Computed values

Crystal	Space group	System	Method	Remark	Highest Γ-point phonon frequency [cm^-1]
L10 PdNi	P4/mmm, no. 123	-	PET-OMat-S (machine-learned potential)	without LO-TO splitting	239
MgCl2	-	sheet, on the lattice of MgBr2	AM05	without LO-TO splitting	358